compound	space group	theory	result	lab value
NaOCN	R3m, rhombohedral	rev-vdW-DF2	density 1.91 g/cm^3; decomposition energy (negative if stable) 88 meV per atom	density = 1.937 g/cm³ (F5_1 type)
Ba2Ta2O7	Cmcm, orthorhombic	DFT (r2SCAN)	density 7.64 g/cm^3; decomposition energy (negative if stable) 14 meV per atom; E_coh 6.92 eV/atom	-
Mg2RuB6	Pbam, orthorhombic	r2SCAN+rVV10	density 4.26 g/cm^3; decomposition energy (negative if stable) -38 meV per atom; E_coh 5.61 eV/atom; D(EF) 0.24 per eV per atom	-
alpha-VIr	Cmmm	DFT (r2SCAN)	density 14.85 g/cm^3; decomposition energy (negative if stable) -47 meV per atom; E_coh 6.50 eV/atom; D(EF) 0.38 per eV per atom	-
ThPaGeTe	P4/nmm, tetragonal	DFT (r2SCAN)	density 10.53 g/cm^3; decomposition energy (negative if stable) 276 meV per atom; E_coh 5.32 eV/atom; D(EF) 0.93 per eV per atom	-
Dy2Au2In	P4/mbm, tetragonal	DFT (r2SCAN)	density 11.97 g/cm^3; decomposition energy (negative if stable) -13 meV per atom; D(EF) 0.63 per eV per atom	-
RaThHg2Pb2	P-6m2, hexagonal	DFT (PBEsol)	density 11.06 g/cm^3; D(EF) 0.15 per eV per atom	-
Ba8Be24O31	P-6	DFT (r2SCAN)	density 4.34 g/cm^3; decomposition energy (negative if stable) 32 meV per atom; E_coh 5.98 eV/atom	-
AgMg2InTe4	I-42m	r2SCAN+rVV10	density 4.86 g/cm^3; decomposition energy (negative if stable) 9 meV per atom; E_coh 3.10 eV/atom	-
Ba2SmMoO6	C2/m, monoclinic	r2SCAN+U	density 6.66 g/cm^3; decomposition energy (negative if stable) -10 meV per atom	-
Mg2Sn(CN2)N2	P-3m1, trigonal	DFT (r2SCAN)	density 4.48 g/cm^3; decomposition energy (negative if stable) 38 meV per atom; E_coh 4.77 eV/atom	-
ErCoSb	F-43m, cubic	DFT (PBEsol)	density 9.63 g/cm^3; decomposition energy (negative if stable) 113 meV per atom; D(EF) 1.36 per eV per atom	-
Mo4Al3Ge5	P1, triclinic	DFT (r2SCAN)	density 7.66 g/cm^3; decomposition energy (negative if stable) 18 meV per atom; E_coh 4.61 eV/atom; D(EF) 0.55 per eV per atom	-
Y2Sc2Zr2BeB11	Pm, monoclinic	DFT (r2SCAN)	density 4.82 g/cm^3; decomposition energy (negative if stable) 63 meV per atom; D(EF) 0.29 per eV per atom	-
CuGeAsSe	R3m, rhombohedral	DFT (r2SCAN)	density 5.52 g/cm^3; decomposition energy (negative if stable) -4 meV per atom; D(EF) 0.12 per eV per atom	-
TcOs2Al3Ge2	P4/mmm	DFT (r2SCAN)	density 10.53 g/cm^3; decomposition energy (negative if stable) 2 meV per atom; E_coh 5.56 eV/atom; D(EF) 0.10 per eV per atom	-
Y2Th2N3	R-3m	DFT (r2SCAN)	density 8.82 g/cm^3; E_coh 6.43 eV/atom; D(EF) 0.148 per eV per atom	-
ordered Ge0.5Si0.5Te	R3m, rhombohedral	DFT (r2SCAN)	density 5.51 g/cm^3; decomposition energy (negative if stable) 215 meV per atom; E_coh 3.15 eV/atom	-
SiAs	R3m	r2SCAN+D4	density 3.73 g/cm^3; decomposition energy (negative if stable) 15 meV per atom	SiAs (C2/m): density = 3.76 g/cm³
K2SrBeI4Br2	Cmc2_1, orthorhombic	DFT (r2SCAN)	density 3.55 g/cm^3; decomposition energy (negative if stable) 26 meV per atom; E_coh 3.10 eV/atom	-
SrCu2Be	R-3m, rhombohedral	DFT (r2SCAN)	density 4.95 g/cm^3; decomposition energy (negative if stable) 77 meV per atom; E_coh 3.37 eV/atom; D(EF) 0.48 per eV per atom	-
Sr3Rh	C2/m, monoclinic	r2SCAN+rVV10	density 3.66 g/cm^3; E_coh 3.04 eV/atom	-
Sc4Si7	Fmm2	DFT (r2SCAN)	density 3.36 g/cm^3; decomposition energy (negative if stable) 63 meV per atom; E_coh 5.00 eV/atom; D(EF) 0.22 per eV per atom	-
Tl2PbTe3	P-3m1, trigonal	r2SCAN+rVV10	density 8.41 g/cm^3; decomposition energy (negative if stable) 59 meV per atom; E_coh 2.82 eV/atom; D(EF) 0.61 per eV per atom	-